DFT results

reaction [B(OH)₄]⁻ + C₂H₅NO₂ ⇌ [B(C₂H₄NO₂)(OH)₃]⁻ + H₂O in aqueous solution, ligand, in any protonation state: glycinate by DLPNO-CCSD(T)/CBS//B3LYP-D4 plus ωB97M-V/SMD solvation with no outer waters (remark: not checked against measurements, and ωB97M-V/SMD's mean absolute error on binding constants is 8.1 log units) → decimal logarithm of the equilibrium constant K at 25 °C 0.8
the aqueous equilibrium [Ti(OH)4(H2O)2] + C2H5NO2 ⇌ [Ti(C2H4NO2)(OH)3(H2O)] + 2 H2O, ligand, in any protonation state: acetohydroxamate by r2SCAN-D4/SMD//B3LYP-D4 with no outer waters (remark: not checked against measurements, and ωB97M-V/SMD's mean absolute error on binding constants is 8.1 log units) → decimal logarithm of the equilibrium constant K at 25 °C 11.5
reaction of [SiO₂(OH)₂]²⁻ with C₆H₆O in water to give [SiO₂(C₆H₅O)(OH)]²⁻ and H₂O, ligand, in any protonation state: phenolate by ωB97M-V/SMD//B3LYP-D4 with no outer waters (remark: not checked against measurements, and ωB97M-V/SMD's mean absolute error on binding constants is 8.1 log units) → decimal logarithm of the equilibrium constant K at 25 °C -1.2, Δ_rG° at 25 °C 6.7 kJ mol⁻¹
[TaO(OH)₃(H₂O)₂](aq) + H⁺(aq) + Cl⁻(aq) = [TaCl(OH)₄(H₂O)](aq) + H₂O by PBE0-D3(BJ)/SMD//B3LYP-D4 with no outer waters and a literature proton hydration energy (remark: not checked against measurements, and ωB97M-V/SMD's mean absolute error on binding constants is 8.1 log units) → decimal logarithm of the equilibrium constant K at 25 °C 10.5
aqueous equilibrium [MoO3(OH)]⁻ + C3H4O4 ⇌ [MoO2(C3H2O4)(OH)(H2O)]⁻, ligand, in any protonation state: malonate by LC-ωPBE-D3(BJ)/SMD//B3LYP-D4 with no outer waters (remark: not checked against measurements, and ωB97M-V/SMD's mean absolute error on binding constants is 8.1 log units) → decimal logarithm of the equilibrium constant K at 25 °C 1.1
aqueous equilibrium [MoO3(C2H3O2)]⁻ + C2H4O2 ⇌ [MoO3(C2H3O2)(C2H4O2)]⁻, ligand, in any protonation state: acetate by DLPNO-CCSD(T)/CBS//B3LYP-D4 plus ωB97M-V/SMD solvation with no outer waters (remark: not checked against measurements, and ωB97M-V/SMD's mean absolute error on binding constants is 8.1 log units) → decimal logarithm of the equilibrium constant K at 25 °C -1.0
reaction of [TaO(OH)₃(H₂O)₂] with C₂H₂O₄ in water to give [Ta(C₂O₄)(OH)₃(H₂O)] and 2 H₂O, ligand, in any protonation state: oxalate by PBE0-D3(BJ)/SMD//B3LYP-D4 with 12 explicit outer waters (remark: not checked against measurements, and ωB97M-V/SMD's mean absolute error on binding constants is 1.8 log units) → decimal logarithm of the equilibrium constant K at 25 °C 7.8
substitution step from [TaO(OH)₃(H₂O)₂] + H₄SiO₄ to [Ta(H₃SiO₄)(OH)₄(H₂O)] + H₂O in water, ligand, in any protonation state: silicate by ωB97M-V/SMD//B3LYP-D4 with 12 explicit outer waters plus a DLPNO-CCSD(T) correction found without them (remark: not checked against measurements, and ωB97M-V/SMD's mean absolute error on binding constants is 1.8 log units) → decimal logarithm of the equilibrium constant K at 25 °C -0.4
substitution step from [Ta(O₂)(OH)₃(H₂O)₂] + H₂O₂ to [Ta(O₂)₂(OH)(H₂O)₃] + H₂O in water, ligand, in any protonation state: peroxide by r2SCAN-D4/SMD//B3LYP-D4 with no outer waters (remark: not checked against measurements, and ωB97M-V/SMD's mean absolute error on binding constants is 8.1 log units) → decimal logarithm of the equilibrium constant K at 25 °C 0.7
[AsCl(OH)₂](aq) + H⁺(aq) + Cl⁻(aq) = [AsCl₂(OH)](aq) + H₂O by r2SCAN-D4/SMD//B3LYP-D4 with 12 explicit outer waters (remark: not checked against measurements, and ωB97M-V/SMD's mean absolute error on binding constants is 1.8 log units) → decimal logarithm of the equilibrium constant K at 25 °C -7.1
aqueous equilibrium [NbO(OH)4(H2O)]⁻ + C2H2O4 ⇌ [NbO(C2O4)(OH)2(H2O)]⁻ + 2 H2O, ligand, in any protonation state: oxalate by ωB97M-V/SMD//B3LYP-D4 with 12 explicit outer waters plus a DLPNO-CCSD(T) correction found without them (remark: not checked against measurements, and ωB97M-V/SMD's mean absolute error on binding constants is 1.8 log units) → decimal logarithm of the equilibrium constant K at 25 °C 15.1
aqueous complexation of [Hf(OH)₂(H₂O)₆]²⁺ by H₂O₂ yielding [Hf(HO₂)(OH)(H₂O)₅]²⁺ + 2 H₂O, ligand, in any protonation state: peroxide by ωB97M-V/SMD//B3LYP-D4 with no outer waters (remark: not checked against measurements, and ωB97M-V/SMD's mean absolute error on binding constants is 8.1 log units) → decimal logarithm of the equilibrium constant K at 25 °C 3.9, Δ_rG° at 25 °C -22.4 kJ mol⁻¹
the aqueous equilibrium [GeF(OH)3(H2O)] + HF ⇌ [GeF2(OH)2(H2O)2] by LC-ωPBE-D3(BJ)/SMD//B3LYP-D4 with no outer waters (remark: not checked against measurements, and ωB97M-V/SMD's mean absolute error on binding constants is 8.1 log units) → decimal logarithm of the equilibrium constant K at 25 °C -0.1
[Zr(OH)₄(H₂O)₂](aq) + H⁺(aq) + Cl⁻(aq) = [ZrCl(OH)₃(H₂O)₂](aq) + H₂O by r2SCAN-D4/SMD//B3LYP-D4 with no outer waters and a literature proton hydration energy (remark: not checked against measurements, and ωB97M-V/SMD's mean absolute error on binding constants is 8.1 log units) → decimal logarithm of the equilibrium constant K at 25 °C 11.6
the aqueous equilibrium [Ti(OH)4(H2O)2] + C9H7NO ⇌ [Ti(C9H6NO)(OH)3(H2O)] + 2 H2O, ligand, in any protonation state: 8-hydroxyquinolinate by PBE0-D3(BJ)/SMD//B3LYP-D4 with 12 explicit outer waters (remark: not checked against measurements, and ωB97M-V/SMD's mean absolute error on binding constants is 1.8 log units) → decimal logarithm of the equilibrium constant K at 25 °C 13.5
the aqueous equilibrium [SiO2(C2H3O2)(OH)]²⁻ + C2H4O2 + H2O ⇌ [Si(C2H3O2)2(OH)4]²⁻, ligand, in any protonation state: acetate by PBE0-D3(BJ)/SMD//B3LYP-D4 with no outer waters (remark: not checked against measurements, and ωB97M-V/SMD's mean absolute error on binding constants is 8.1 log units) → decimal logarithm of the equilibrium constant K at 25 °C 3.3
reaction of [Ti(OH)₄(H₂O)₂] with C₄H₆O₄ in water to give [Ti(C₄H₅O₄)(OH)₃(H₂O)] and 2 H₂O, ligand, in any protonation state: succinate by LC-ωPBE-D3(BJ)/SMD//B3LYP-D4 with no outer waters (remark: not checked against measurements, and ωB97M-V/SMD's mean absolute error on binding constants is 8.1 log units) → decimal logarithm of the equilibrium constant K at 25 °C 6.5
aqueous conversion of [WO₄]²⁻ to [WO₃(C₂H₄NO₂)(OH)]²⁻ by uptake of one neutral C₂H₅NO₂ molecule, ligand, in any protonation state: glycinate by ωB97M-V/SMD//B3LYP-D4 with 12 explicit outer waters plus a DLPNO-CCSD(T) correction found without them (remark: not checked against measurements, and ωB97M-V/SMD's mean absolute error on binding constants is 1.8 log units) → decimal logarithm of the equilibrium constant K at 25 °C -0.6
substitution step from [Zr(OH)₄(H₂O)₂] + NH₃ to [Zr(NH₃)(OH)₄(H₂O)] + H₂O in water by r2SCAN-D4/SMD//B3LYP-D4 with no outer waters (remark: not checked against measurements, and ωB97M-V/SMD's mean absolute error on binding constants is 8.1 log units) → decimal logarithm of the equilibrium constant K at 25 °C 2.4
aqueous conversion of [TiO(OH)₄]²⁻ to [TiO(C₂H₄NO₂)(OH)₃(H₂O)]²⁻ by uptake of one neutral C₂H₅NO₂ molecule, ligand, in any protonation state: glycinate by ωB97M-V/C-PCM//B3LYP-D4 with no outer waters (remark: not checked against measurements, and ωB97M-V/SMD's mean absolute error on binding constants is 8.1 log units) → decimal logarithm of the equilibrium constant K at 25 °C 6.3
reaction of [SiO₂(OH)₂]²⁻ with C₃H₆O₃ in water to give [SiO(C₃H₄O₃)(OH)₂]²⁻ and H₂O, ligand, in any protonation state: L-lactate by PBE0-D3(BJ)/SMD//B3LYP-D4 with no outer waters (remark: not checked against measurements, and ωB97M-V/SMD's mean absolute error on binding constants is 8.1 log units) → decimal logarithm of the equilibrium constant K at 25 °C 14.8
substitution step from [MoO₂(H₂PO₄)(OH)(H₂O)₂] + H₃PO₄ to [MoO₂(H₂PO₄)₂(H₂O)₂] + H₂O in water, ligand, in any protonation state: phosphate by ωB97M-V/SMD//B3LYP-D4 with 12 explicit outer waters (remark: not checked against measurements, and ωB97M-V/SMD's mean absolute error on binding constants is 1.8 log units) → decimal logarithm of the equilibrium constant K at 25 °C -0.7, Δ_rG° at 25 °C 4.0 kJ mol⁻¹
the aqueous equilibrium [Sb(OH)4]⁻ + H4SiO4 ⇌ [Sb(H2SiO4)(OH)2(H2O)]⁻ + H2O, ligand, in any protonation state: silicate by ωB97M-V/SMD//B3LYP-D4 with 12 explicit outer waters plus a DLPNO-CCSD(T) correction found without them (remark: not checked against measurements, and ωB97M-V/SMD's mean absolute error on binding constants is 1.8 log units) → decimal logarithm of the equilibrium constant K at 25 °C 4.3
[GeCl₃(OH)](aq) + H⁺(aq) + Cl⁻(aq) = [GeCl₄](aq) + H₂O by r2SCAN-D4/SMD//B3LYP-D4 with no outer waters and a literature proton hydration energy (remark: not checked against measurements, and ωB97M-V/SMD's mean absolute error on binding constants is 8.1 log units) → decimal logarithm of the equilibrium constant K at 25 °C 1.8